We ran a mean-field microkinetic model on optB88-vdW//rev-vdW-DF2 (worse than guessing on published processes) on thermal ALD of CuAl2 on Al/Cu-terminated θ-CuAl2(101) from Cu(P(CH3)3)Cp, then Al(CH3)3 (doses: 10 Pa for 2 s then 100 Pa for 10 s, with 5 s purges) (remark: this model missed its lab check; the precursor already loosens a ligand as it lands; the model has no sink for the precursor's carbon, so any that stays limits growth; saturation is unsure, as dense layers rebuild the surface; self-limited growth, off the film's composition, with solid C favoured) and found that its net Al GPC at 200 °C is 0.44 atoms/nm² and its net Cu GPC at 200 °C is 5.7 atoms/nm².